First-principles data

Calculations on the (100) surface of GaScO3 (C2/m) (12.7 Å film) with PBE yield an ionization potential of 6.49 eV. With PBE, we obtain for the (11-20) facet of Cd2HgS2Se (P3m1) (6.4 Å thick layer) an ionization potential of 5.72 eV.